Calculations on a Ga atom (with a share of the trapped electrons; neighbours O at 1.88, 1.89, 2.17 and 2.28 Å; nearest metal Zn at 2.30 Å; 2.79 Å from the defect) at an O vacancy holding one H (charge -1; as H on metal; the missing O was bonded to 3 Ga; nearest metals Ga at 1.5 Å, Ga at 2.0 Å, Zn at 2.7 Å, Ga at 2.8 Å and Zn at 3.4 Å) in amorphous ternary oxide containing gallium and zinc in a mole ratio of 2 to 1 with HSE06 on r2SCAN geometries (remark: such values missed their lab check; a learned potential made the glass; metals trap two of the electrons; the sign means little, as η is near 1) yield a quadrupole interaction constant C_Q of the ⁷¹Ga nucleus of 36.2 MHz and a ηQ of 0.95.